First-principles data

## a free-standing (111) film of 5 cation layers cut from non-polar orthorhombic (Pbcn) HfO2, indexed on a 4.9 × 5.7 × 5.2 Å cell, at -3% biaxial strain, bare
r2SCAN+rVV10 results
remark: the same calculation in HSE06 missed its lab check; it may have no barrier to the lower form; only metastable; the k-mesh can miss a band edge
ionisation energy (from the bulk band edge, face with the higher vacuum level): 8.03 eV
ionisation energy (from the bulk band edge, face with the lower vacuum level): 7.28 eV

## Al₃Sc (space group Pm3̄m, cubic), L1_2 structure, at 8 GPa hydrostatic pressure, uniaxial tension along [111], other stresses relaxed, stress and strain measured from the pressurized state
r2SCAN meta-GGA results
lowest phonon frequency (over a small supercell's wavevectors without the translations, negative if imaginary, at 17.5% tensile strain): 0.64 THz

## GaN, W in an interstitial position, charge +2, spin 1, about Cs symmetry, nucleus: Ga with 3 N at 1.87 to 2.09 Å, 1 W at 2.38 Å and 5 Ga at 2.45 to 2.72 Å, part of the defect, 2.38 Å from the atom with the most spin
r2SCAN on HSE06 geometries results
quadrupole coupling eQVzz/h of ⁶⁹Ga: -65.7 MHz
net spin on the atom (in its Voronoi cell): 0.022 electrons

## H-saturated Si(100)-2×1 (two H per dimer, one on each Si), reaction Si-H* + SiH3(NiPr2) → Si-NiPr2* + SiH4 (ligand's swap with surface hydrogen), periodic cell with a 1.18 nm² cross section
rev-vdW-DF2//r2SCAN+rVV10 results
remark: not checked against measurements; a higher saddle may lie on the way
activation barrier (from the adsorbed state): 1.58 eV
transition-state energy (relative to the separated reactants): 1.09 eV
reverse barrier (from the adsorbed products): 0.99 eV
overall barrier (largest rise from any state to a later one, desorption included): 1.58 eV

## step TiI₄* + SiCl₃* → TiI₃* + SiCl₃I* on the Si-terminated (021) facet of C49-TiSi₂ (axes a < c < b)
harmonic transition-state theory on optB88-vdW//rev-vdW-DF2 results
remark: the same calculation in rev-vdW-DF2 missed its lab check on barriers; the surface itself rearranges; the barrier may be too low, as DFT didn't follow the whole path
log10 of the forward rate constant in s⁻¹ (200 °C, per site at unit coverages): -3.0
log10 of the forward rate constant in s⁻¹ (300 °C, per site at unit coverages): -0.2
log10 of the forward rate constant in s⁻¹ (400 °C, per site at unit coverages): 1.8
log10 of the backward rate constant in s⁻¹ (300 °C, per site at unit coverages): 7.1

## surface formed when 12.5 Cl atoms per nm² are added to clean Ge(100) with p(2×2) dimer buckling, recoil ejection of GeCl2 from the surface, outward momentum normal to the surface imparted to the entire GeCl₂ moiety, attached via 2 Ge–Ge bonds with its Ge lying 1.46 Å beneath the topmost atom, 1.28 nm² simulation cell, 0 K
HSE06 on r2SCAN geometries results
remark: the same calculation in r2SCAN missed its lab check on differences between elements' cohesive energies
frozen-atom removal energy (to take neutral GeCl2 far away with every atom frozen): 2.19 eV

## loss of one O atom from adsorbed HCO to the Si/Ti-terminated Ti₅Si₃(0001) surface, leaving CH* and O*
harmonic transition-state theory on rev-vdW-DF2 results
remark: this method missed its lab check on barriers; the program warned about an electronic state
log10 of the forward rate constant in s⁻¹ (200 °C): 9.2
log10 of the forward rate constant in s⁻¹ (300 °C): 10.0
log10 of the forward rate constant in s⁻¹ (400 °C): 10.5

## initial intermediate of acidic (H₃O⁺) hydrolysis of the Si-N bond in the silicon nitride cluster Si(NHSiH₃)(OH)₂-NHSiH₃ in water, 3 further explicit waters, etchant at 1 mol/L, associative path; at this point: adduct
ωB97M-V/SMD//B3LYP-D4 results
Si-N Wiberg bond order (bond to the leaving group): 0.44
intrinsic atomic orbital charge on the leaving N: -0.93 e

## bixbyite In₂O₃, As on the O site, charge +2, spin 1/2, about C1 symmetry, nucleus: In with 5 O at 2.09 to 2.24 Å and 1 As at 2.76 Å, 2.76 Å from the atom with the most spin
r2SCAN on HSE06 geometries results
remark: this charge is never the stable one; the isotropic part lacks core polarization
isotropic ¹¹⁵In hyperfine coupling a: -30.2 MHz
axial ¹¹⁵In hyperfine coupling b (A∥ = a + 2b): 18.0 MHz

## the reaction HCOOH* → CHOH* + O* on Rh(211) precovered with 1.7 (MeCp) per nm², 1.78 nm² cell
harmonic transition-state theory on optB88-vdW//rev-vdW-DF2 results
remark: the same calculation in rev-vdW-DF2 missed its lab check on clean surfaces' barriers; the layer has a lower arrangement that the search missed; any barrier to entering the layer is left out
log10 of the reaction probability per collision from the gas (300 °C, if the layer doesn't block it): -2.5

## In2O3 (Ia-3) with Mo on 3.12% of the In sites (9.5×10²⁰ cm⁻³), periodic array of neutral dopants, site beside 6 O, at the undoped r2SCAN lattice, site symmetry -3, no spin-orbit coupling
HSE06 on r2SCAN geometries results
remark: not checked against measurements; another form is close in energy, and other methods may prefer it
band velocity relative to the undoped band's (corrected for the array's band folding, conduction band, at the level that one electron per dopant would reach): 0.98
spectral weight kept by the unfolded band (conduction band, at the level that one electron per dopant would reach): 97 %
share of the band on Mo (conduction band, at the level that one electron per dopant would reach): 1.2 %
share of the band on the replaced atom before doping (conduction band, at the level that one electron per dopant would reach): 1.7 %

## the reaction CHCCHCCF2* → CCCHCCF2* + H* on Al/Cu-terminated θ-CuAl2(101)
harmonic transition-state theory on rev-vdW-DF2 results
remark: this method missed its lab check on barriers; the surface itself rearranges
log10 of the forward rate constant in s⁻¹ (200 °C): 1.5
log10 of the forward rate constant in s⁻¹ (300 °C): 3.6
log10 of the forward rate constant in s⁻¹ (400 °C): 5.2
log10 of the backward rate constant in s⁻¹ (300 °C, per site at unit coverages): 4.1
log10 of the reaction probability per collision from the gas (300 °C): 0.0